Calculated properties

tetragonal LiTl2AgTe4 (I-4) / HSE06 / calculated E_g (direct) 0.79 eV / calculated band gap including spin-orbit coupling 0.50 eV / calculated SOC-corrected minimum direct gap 0.50 eV
tetragonal Ra2Cu2AmNbO8 (P4/mmm) / r2SCAN+U / DOS at E_F with SOC 0.20 per eV per atom
tetragonal NaZn2BO4 (I-42m) / r2SCAN / calculated electronic band gap 3.1 eV
Ag3GeF9 (C2/c) / r2SCAN / electric field gradient V_zz at Ge -4.04 ×10²¹ V/m² / EFG asymmetry parameter η at the Ge site 0.36 / magnitude of the Ge quadrupole coupling constant 19.1 MHz / highest pure quadrupole resonance frequency of germanium 3.16 MHz
cubic BaZn4Sn12 (Im-3) / r2SCAN / Sn 5p electron count per atom (filled states) 2.8 / occupied Sn 5p band center relative to the Fermi level -2.77 eV
Y5Rh2 (C2/c) / r2SCAN / average Bader volume of Y 21.5 Å³ / average Bader volume of Rh 39.0 Å³
Sc3MgO (Cmcm) / r2SCAN / width of the hyperbolic region 0.00 eV / average imaginary part of the interband relative permittivity (800–2500 nm) 28
orthorhombic ScTi3N4 (Cmmm) / r2SCAN / optical reflectivity R at 450 nm 13 % / optical reflectivity R at 550 nm 42 % / optical reflectivity R at 633 nm 74 % / optical reflectivity R at 650 nm 78 %